the reaction MoOI4* → MoI4* + O* on Si-terminated Mo5Si3(110) | r2SCAN+rVV10//rev-vdW-DF2 (remark: this method puts whole depositions too far uphill) | energy change of the surface reaction, each species adsorbed on its own: -0.28 eV
elementary step HCOOH* → HCO* + OH* on Mo(110) at an I precoverage of 5.3 nm⁻², surface cell area 1.12 nm² | optB88-vdW//rev-vdW-DF2 (remark: not checked against measurements; the layer rearranges into a higher form than its reference, and a lower one may exist) | energy change of the surface reaction, each species adsorbed on its own: -1.23 eV
(2×1) phase of H-covered Ge(001), reaction GeH4(g) + H* → GeH3* + H2(g) (exchange with a surface group; the molecule's Ge atom gives one of its own H atoms to the leaving group, and takes the surface's) at a surface Sn atom next to Ge, 2.56 nm² surface cell | HSE06-D3(BJ)//r2SCAN+rVV10 (remark: not checked against measurements; the path's product lies well above the lowest) | reaction energy after desorption of the gaseous product, relative to the separated reactants: 0.53 eV | product-complex energy relative to the separated reactants (products adsorbed, not yet desorbed): 0.46 eV | product desorption energy: 0.07 eV
surface reaction CH3OH* → CH2OH* + H* over Ru(10-15) at a chd coverage of 1.2 per nm², 1.69 nm² cell, chd: 1,3-cyclohexadiene | optB88-vdW//rev-vdW-DF2 (remark: not checked against measurements) | energy change of the surface reaction, each species adsorbed on its own: -0.23 eV
bond scission in SiFI2* yielding SiI2* + F* on Si-terminated HfSi(210) (axes chosen so that b < c < a) | r2SCAN+rVV10//rev-vdW-DF2 (remark: not checked against measurements) | energy change of the surface reaction, each species adsorbed on its own: -0.14 eV
organosilicate glass (SiCOH) with 25% of its bridges as Si-CH2-Si (Si32C16O48H32 model), reaction Si-O + CH3OH → Si-OCH3 + H-O of one molecule with one Si-O bond, lowest-lying among such bonds considered | r2SCAN+rVV10 (remark: this method missed its lab check on reaction energies; the glass is a bond-switching model) | net reaction energy E_rxn (reference: molecule in vacuum and empty glass matrix, negative values favorable): -0.27 eV
bond scission of adsorbed CF3C(O)2CHC(CF3)O that gives CF3C(O)2CC(CF3)O* and H* on iridium (100) | RPBE//rev-vdW-DF2 (remark: not checked against measurements) | energy change of the surface reaction, each species adsorbed on its own: -0.17 eV
Si-rich a-SiN:H with 13 at.% H (Si52N56H16 model), reaction Si-H + NH3 → Si-NH2 + H2 of one molecule with one Si-H bond, at one 1.49 Å bond picked for a low product, with the attacked Si bonded to 1 H, 2 N and 1 Si, and the leaving H to 1 Si | r2SCAN on r2SCAN+rVV10 geometries (remark: the same calculation in r2SCAN+rVV10 missed its lab check on reaction energies; the glass is a bond-switching model) | reaction energy E_rxn (w.r.t. the isolated molecule and bare glass, by-product outgassed, negative if downhill): -0.69 eV
reaction Si(CH3)3* → Si(CH3)2* + CH3* on Al/Cu-terminated θ-CuAl2(101) | optB88-vdW//rev-vdW-DF2 (remark: not checked against measurements) | energy change of the surface reaction, each species adsorbed on its own: 0.27 eV
elementary step SiI2CH2CHCH2* → SiICH2CHCH2* + I* at the Co/Si-terminated (110) surface of CoSi2 | rev-vdW-DF2 (remark: not checked against measurements; the surface itself rearranges) | energy change of the surface reaction, each species adsorbed on its own: -0.16 eV
reaction Ta((CH3)3CN)(N(CH3)2)N* + H* → Ta((CH3)3CN)N* + HN(CH3)2* on N-terminated ε-TaN(10-11) | optB88-vdW//rev-vdW-DF2 (remark: this method puts whole depositions too far uphill) | energy change of the surface reaction, each species adsorbed on its own: 0.99 eV
reaction Hf(HN(CH3)2)(N(CH3)2)CpN* → Hf(N(CH3)2)CpN* + HN(CH3)2* on Hf/N-terminated HfN(100) | r2SCAN+rVV10//rev-vdW-DF2 (remark: this method puts whole depositions too far uphill) | energy change of the surface reaction, each species adsorbed on its own: 0.03 eV
4H-SiC(000-1), with one H on each top C atom, etch step (*Si)3CH + I(g) → (*Si)3C• + HI(g) (I• taking H), 0.98 nm² cell | HSE06-D3(BJ)//r2SCAN+rVV10 (remark: not checked against measurements; on the hexagonally stacked one of this polytype's two terraces; without the halogen atom's spin-orbit coupling) | ΔEr from isolated reactants to desorbed products: 1.07 eV
reaction NiCp2* + O* → Ni(Cp)* + cyclo[CH(O)CHCHCHCH]* on Ni(111) | RPBE//rev-vdW-DF2 (remark: this method puts whole depositions too far uphill) | energy change of the surface reaction, each species adsorbed on its own: -0.46 eV
the reaction CH3CH(CH3)O* → CH3CHCH3* + O* on Si/Ti-terminated Ti5Si3(0001) | rev-vdW-DF2 (remark: not checked against measurements; the program warned about an electronic state; an adsorbed atom has sunk below the surface) | energy change of the surface reaction, each species adsorbed on its own: -2.36 eV
AlN(10-10) slab whose top Al atoms each carry one NH2 and whose top N atoms each carry one H, reaction N-H* + N-Al(NH2)2* → (N)2Al(NH2)* + NH3 (condensation; following N-H* + AlMe3 → N-AlMe2* + CH4 and then N-AlMe2* + NH3 → N-AlMe(NH2)* + CH4 and then N-AlMe(NH2)* + NH3 → N-Al(NH2)2* + CH4; the grafted Al is bonded to one N and one NH2 of the surface), 0.93 nm² supercell | RPBE//r2SCAN+rVV10 (remark: not checked against measurements; may be largely strain) | reaction energy to the separated products: 1.73 eV | reaction energy with the products still adsorbed: 0.26 eV | gaseous product desorption energy: 1.47 eV
the reaction SiCH2CHCH2* → CH2CHCH2* + Si* on Ni/Si-terminated NiSi(010) (axes b < a < c) | rev-vdW-DF2 (remark: not checked against measurements) | energy change of the surface reaction, each species adsorbed on its own: -0.09 eV
chlorinated α-Al2O3(0001) with terminal Cl at 5.1 nm⁻² and bridging OH at 5.1 nm⁻², reaction O-H* + Ta(NMe2)5 → O-Ta(NMe2)4* + HNMe2 (first ligand exchange), 1.37 nm² surface cell | rev-vdW-DF2//r2SCAN+rVV10 (remark: not checked against measurements; other bonds change too) | reaction energy after desorption of the gaseous product, relative to the separated reactants: -0.20 eV | product-complex energy relative to the separated reactants (products adsorbed, not yet desorbed): -0.71 eV | product desorption energy: 0.52 eV
*Mo(NH3)Cl5 → *Mo(HCl)(NH2)Cl4 on β-Mo2N(001) (Mo/N termination) | RPBE//rev-vdW-DF2 (remark: this method puts whole depositions too far uphill) | energy change of the surface reaction, each species adsorbed on its own: 1.19 eV
reaction Al(CH3CH(CH2)CH3)(iPr-amd)* → Al(CH3CH(CH2)CH3)* + iPr-amd* on Al/Cu-terminated η2-CuAl(001) (axes b < c < a), iPr-amd: N,N'-diisopropylacetamidinate | optB88-vdW//rev-vdW-DF2 (remark: this method puts whole depositions too far uphill) | energy change of the surface reaction, each species adsorbed on its own: 0.29 eV
surface reaction SiH2SiH2(a) → 2 SiH2(a) on Si-terminated Mo3Si (110) precovered with 17.7 F per square nanometre, surface cell area 1.35 nm² | optB88-vdW//rev-vdW-DF2 (remark: not checked against measurements; the surface itself rearranges; only a state on top of the layer, and a chemisorbed one may have been missed; the layer rearranges into a higher form than its reference, and a lower one may exist; an adsorbed state may be short-lived) | energy change of the surface reaction, each species adsorbed on its own: 0.94 eV
reaction Pt(CH3)2(cod)* → Pt(CH2)(CH3)(cod)* + H* on Pt(111), cod: 1,5-cyclooctadiene | rev-vdW-DF2 (remark: this method puts whole depositions too far uphill; an adsorbate's ring lies on the surface, and has nearly left its metal) | energy change of the surface reaction, each species adsorbed on its own: -0.16 eV
the reaction CH3CCH* → CH3CC* + H* on Al/Ru-terminated RuAl(110) | rev-vdW-DF2 (remark: not checked against measurements) | energy change of the surface reaction, each species adsorbed on its own: 0.25 eV
the reaction Al(CH3CH(CH2)CH3)(iPr-amd)* → Al(CH3CH(CH2)CH3)* + iPr-amd* on Al-terminated NiAl(100), iPr-amd: N,N'-diisopropylacetamidinate | RPBE//rev-vdW-DF2 (remark: this method puts whole depositions too far uphill) | energy change of the surface reaction, each species adsorbed on its own: -1.26 eV
the reaction MoHCp2* → MoH(Cp)* + (Cp)* on Mo/Si-terminated tetragonal MoSi2(110) | RPBE//rev-vdW-DF2 (remark: this method puts whole depositions too far uphill) | energy change of the surface reaction, each species adsorbed on its own: -0.60 eV
CH3CH2I* dissociation to CH3CHI* and H* on the Rh(111) surface with 1.9 preadsorbed EtCp ligands per nm², surface cell area 1.57 nm² | rev-vdW-DF2 (remark: not checked against measurements) | energy change of the surface reaction, each species adsorbed on its own: 0.35 eV
the reaction CH3OH* → CH3* + OH* on Al-terminated Ni2Al3(10-11) | optB88-vdW//rev-vdW-DF2 (remark: not checked against measurements) | energy change of the surface reaction, each species adsorbed on its own: -2.35 eV
amorphous Ta2O5 with 4.7×10¹⁴ OH/cm², reaction O-H* + O-Zr(NEtMe)3* → (O)2Zr(NEtMe)2* + HNEtMe (later ligand exchange; following O-H* + Zr(NEtMe)4 → O-Zr(NEtMe)3* + HNEtMe; the grafted Zr is bonded to one O and one OH of the surface), 1.27 nm² surface cell | rev-vdW-DF2//r2SCAN+rVV10 (remark: not checked against measurements; may be largely strain; one patch of a glass that a learned potential made) | reaction energy to the separated products: -0.05 eV | ΔE_rxn (adsorbed products, before desorption): -1.03 eV | product desorption energy: 0.98 eV
otherwise bare Ge(001)-(2×1) strained −3.0% in plane, reaction SiH3* → SiH2* + H* (decomposition of an adsorbed fragment; the group's H moves to a surface Ge atom that is three or more bonds from its site, and its Si atom bonds to a surface Ge atom that is two bonds from its site) at the two atoms of one dimer (Ge-SiH3 and Ge-H), 2.41 nm² surface cell | RPBE//r2SCAN+rVV10 (remark: not checked against measurements) | reaction energy for forming the product at the most favourable site found: -0.04 eV
β-Si3N4(0001) surface with 6.0 NH2/nm² and 6.0 NH/nm², reaction N-SiH(NMe2)2* + NH2 → N-SiH(NMe2)(NMeCH2)* + NH3 (hydrogen abstraction by a radical; following N-H* + SiH(NMe2)3 → N-SiH(NMe2)2* + HNMe2; the grafted Si is bonded to one NH of the surface), 1.50 nm² supercell | HSE06-D3(BJ)//r2SCAN+rVV10 with a ωB97M-V cluster correction (remark: not checked against measurements) | ΔE from infinitely separated reactants to infinitely separated products: -0.75 eV | reaction energy ΔE from non-interacting reactants to adsorbed products, desorption not included: -0.92 eV | gaseous product desorption energy: 0.17 eV
the reaction SiHCl3* → SiHCl2* + Cl* on Co/Si-terminated CoSi(100) precovered with 0.6 iPr-dad per nm², 1.56 nm² cell, iPr-dad: 1,4-diisopropyl-1,4-diazabutadiene | rev-vdW-DF2 (remark: not checked against measurements) | energy change of the surface reaction, each species adsorbed on its own: -0.35 eV
elementary step *CH3CH2CH2C → *CH3CH2CHC + *H on the Si/Ti-terminated (131) facet of TiSi2 (C54 structure, a < b < c) | rev-vdW-DF2 (remark: not checked against measurements) | energy change of the surface reaction, each species adsorbed on its own: 0.14 eV